## strontium hydroxide [Pnma]
DFT (r2SCAN) results
electron density of states mass: 0.47 m_e
effective density of conduction states at 300 K: 8.1e+18 per cm³
distance to the next conduction band: 1.26 eV
hole mass: 4.2 m_e
hole density of states mass: 7.2 m_e
effective density of valence states at 300 K: 4.8e+20 per cm³

## RbCuHF6 [P1]
DFT (r2SCAN) results
electron density of states mass: 20 m_e
effective density of conduction states at 300 K: 2.3e+21 per cm³
distance to the next conduction band of its spin: 0.31 eV
hole mass: 35 m_e
hole density of states mass: 22 m_e
effective density of valence states at 300 K: 2.5e+21 per cm³

## BaThAs2 [R-3m]
r2SCAN+rVV10 results
electron density of states mass: 0.78 m_e
effective density of conduction states at 300 K: 1.7e+19 per cm³
distance to the next conduction band: 1.94 eV
hole mass: 0.55 m_e
hole density of states mass: 0.96 m_e
effective density of valence states at 300 K: 2.4e+19 per cm³

## Li3DySe3 [R-3]
DFT (r2SCAN) results
electron density of states mass: 3.7 m_e
effective density of conduction states at 300 K: 1.8e+20 per cm³
distance to the next conduction band: 0.14 eV
hole mass: 0.70 m_e
hole density of states mass: 0.96 m_e
effective density of valence states at 300 K: 2.4e+19 per cm³

## Rb2C2O4 [P21/c]
DFT (r2SCAN) results
electron density of states mass: 6.5 m_e
effective density of conduction states at 300 K: 4.1e+20 per cm³
distance to the next conduction band: 0.00 eV
hole mass: 20 m_e
hole density of states mass: 15 m_e
effective density of valence states at 300 K: 1.4e+21 per cm³

## Li6MgO4 [P4_2/nmc]
DFT (r2SCAN) results
electron density of states mass: 0.65 m_e
effective density of conduction states at 300 K: 1.3e+19 per cm³
distance to the next conduction band: 0.68 eV
hole mass: 3.4 m_e
hole density of states mass: 7.4 m_e
effective density of valence states at 300 K: 5.1e+20 per cm³

## Na3Th(PO4)(P2O7) [P-1]
DFT (r2SCAN) results
electron density of states mass: 29 m_e
effective density of conduction states at 300 K: 3.9e+21 per cm³
distance to the next conduction band: 0.01 eV
hole mass: 8.3 m_e
hole density of states mass: 9.6 m_e
effective density of valence states at 300 K: 7.4e+20 per cm³

## Ba3Mn3N5 [P-1]
DFT (r2SCAN) results
electron density of states mass: 3.6 m_e
effective density of conduction states at 300 K: 1.7e+20 per cm³
distance to the next conduction band of its spin: 0.04 eV
hole mass: 3.1 m_e
hole density of states mass: 5.3 m_e
effective density of valence states at 300 K: 3e+20 per cm³

## CsLiThSe3 [Cmcm]
r2SCAN+rVV10 results
electron density of states mass: 1.3 m_e
effective density of conduction states at 300 K: 3.7e+19 per cm³
distance to the next conduction band: 0.15 eV
hole mass: 1.7 m_e
hole density of states mass: 2.6 m_e
effective density of valence states at 300 K: 1e+20 per cm³

## Ag3AmF7 [Cm]
DFT (r2SCAN) results
electron density of states mass: 18 m_e
effective density of conduction states at 300 K: 1.9e+21 per cm³
distance to the next conduction band of its spin: 0.19 eV
distance to the conduction bottom of the other spin: 1.91 eV
hole mass: 8.0 m_e
hole density of states mass: 6.4 m_e

## potassium indium diphosphate [P2_1/c]
DFT (r2SCAN) results
electron density of states mass: 0.53 m_e
effective density of conduction states at 300 K: 9.8e+18 per cm³
distance to the next conduction band: 1.08 eV
hole mass: 5.0 m_e
hole density of states mass: 6.9 m_e
effective density of valence states at 300 K: 4.5e+20 per cm³

## manganese selenite [P2_1/c]
r2SCAN+U results
electron density of states mass: 5.4 m_e
effective density of conduction states at 300 K: 3.1e+20 per cm³
distance to the next conduction band of its spin: 0.00 eV
hole mass: 6.9 m_e
hole density of states mass: 8.2 m_e
effective density of valence states at 300 K: 5.9e+20 per cm³